{"compound": "Hf", "space_group": "P63/mmc", "system": "Pd migration by the interstitial mechanism", "method": "r2SCAN meta-GGA", "magnetic moment of Pd in the lowest-energy state [μB]": 0, "defect-induced volume change upon relaxation, lowest-energy state [Å3]": 22.0, "minimum Pd-Hf distance in the ground state [Å]": 2.42}
{"compound": "WSi₂", "space_group": "I4/mmm, No. 139", "system": "interstitial palladium diffusion", "method": "r2SCAN meta-GGA", "magnetic moment of Pd at the transition state [μB]": 0, "V_rel (saddle point) [Å3]": 28.2, "nearest palladium-silicon distance at the transition state [Å]": 2.13, "nearest palladium-tungsten distance at the transition state [Å]": 2.48}
{"compound": "Ti₂N", "space_group": "P4₂/mnm, No. 136", "system": "titanium-site palladium", "method": "r2SCAN meta-GGA", "magnetic moment on the Pd atom [μB]": 0, "relaxation volume [Å3]": 1.2, "d_min(Pd-N) [Å]": 2.10}